First-principles data

[rev-vdW-DF2] PtN2O2 (R-3m, rhombohedral), ε_[1-100] = +1.2%, uniaxial: theoretical smallest direct gap = 2.055 eV